Simulation summary

LAK gives tetragonal ordered Hf₀.₅Zr₀.₅O₂ (I4₁/a) (remark: doubtful: it includes the strain energy of another functional's geometry) a structural energy difference relative to the R3̄m form of -44.06 meV per atom.
WC gives MgO (F-43m) (remark: doubtful: it includes the strain energy of another functional's geometry) a structural energy difference relative to the R3̄m form of 90.13 meV per atom.
DFT (r2SCAN) predicts that B2 CoFe (Pm-3m) (remark: doubtful: it includes the strain energy of another functional's geometry) has a structural energy difference relative to the R3̄m form of -249.1 meV per atom.
rev-vdW-DF2 predicts that cubic Sb (Pm3̄m) (remark: doubtful: it includes the strain energy of another functional's geometry) has a structural energy difference relative to the R3̄m form of 63.18 meV per atom.
PET-MAD-S 1.6 (machine-learned potential) predicts that hexagonal PbC (P6₃/mmc) has a structural energy difference relative to the R3̄m form of 989.5 meV per atom.
DFT (LDA) gives tetragonal CrS₂ (I4̄2d) (remark: doubtful: it includes the strain energy of another functional's geometry) a structural energy difference relative to the R3̄m form of 324.7 meV per atom.
PBE+D3(BJ) predicts that trigonal CdCl₂ (P3̄m1) has a structural energy difference relative to the R3̄m form of 0.15 meV per atom.
DFT (r2SCAN) predicts that monoclinic HfSnO₄ (P2₁/c) (remark: doubtful: it includes the strain energy of another functional's geometry) has a structural energy difference relative to the R3̄m form of -140.6 meV per atom.
DFT (LDA) gives zinc blende Si₀.₅Ge₀.₅ (F4̄3m) a structural energy difference relative to the R3̄m form of 6.49 meV per atom.
PBE+D3(BJ) predicts that cubic GaS (Fm3̄m) (remark: doubtful) has a structural energy difference relative to the R3̄m form of 199.0 meV per atom.
DFT-PBE predicts that cubic CaSi₂ (Fm3̄m) (remark: doubtful: it includes the strain energy of another functional's geometry) has a structural energy difference relative to the R3̄m form of 875.1 meV per atom.
DFT-PBE predicts that orthorhombic ordered In₀.₅Ga₀.₅N (Pna2₁) has a structural energy difference relative to the R3̄m form of -385.6 meV per atom.
MACE-MPA-0 (machine-learned potential) predicts that O2-LiCoO₂ has a structural energy difference relative to the R3̄m form of 11.74 meV per atom.
TPSS predicts that HfTaO4 (P21/c) (remark: doubtful: it includes the strain energy of another functional's geometry) has a structural energy difference relative to the R3̄m form of -79.40 meV per atom.
DFT-PBE predicts that hexagonal TiS (P6₃mc) (remark: doubtful: it includes the strain energy of another functional's geometry) has a structural energy difference relative to the R3̄m form of 347.4 meV per atom.
MACE-MPA-0 (machine-learned potential) predicts that trigonal ordered CdSe₀.₅Te₀.₅ (P3m1) has a structural energy difference relative to the R3̄m form of -165.5 meV per atom.
PET-MAD-S 1.6 (machine-learned potential) gives rhombohedral WS₂ (remark: doubtful: it includes the strain energy of another functional's geometry) a structural energy difference relative to the R3̄m form of -285.8 meV per atom.
DFT (r2SCAN) gives O1-NiO₂ (P3̄m1) (remark: doubtful: it includes the strain energy of another functional's geometry) a structural energy difference relative to the R3̄m form of -7.99 meV per atom.
PBE+D4 predicts that tetragonal ordered Mg₀.₇₅Zn₀.₂₅O (P4/mmm) has a structural energy difference relative to the R3̄m form of -0.42 meV per atom.
LAK gives cubic MgO₂ (Fm3̄m) (remark: doubtful: it includes the strain energy of another functional's geometry) a structural energy difference relative to the R3̄m form of 718.6 meV per atom.
PET-OMat-S (machine-learned potential) predicts that hexagonal Bi (P6₃/mmc) has a structural energy difference relative to the R3̄m form of 199.8 meV per atom.
DFT-PBEsol predicts that tetragonal HfNbO₄ (I4₁/a) (remark: doubtful: it includes the strain energy of another functional's geometry) has a structural energy difference relative to the R3̄m form of -4.54 meV per atom.
PET-OMat-S (machine-learned potential) predicts that Ni3Fe (Pmmn) has a structural energy difference relative to the R3̄m form of -54.88 meV per atom.
MACE-MPA-0+D3(BJ) (machine-learned potential) predicts that Bi2Se3 (C2/c) has a structural energy difference relative to the R3̄m form of 82.14 meV per atom.